Computed values

SCAN run on rhombohedral ordered CaAl1.5Ga0.5B2O7 (#146) (remark: doubtful: it includes the strain energy of another functional's geometry) finished: E_form = -3.01 eV atom⁻¹
DFT (r2SCAN) run on monoclinic SrAgAuSnS4 (#5) finished: E_form = -0.85 eV atom⁻¹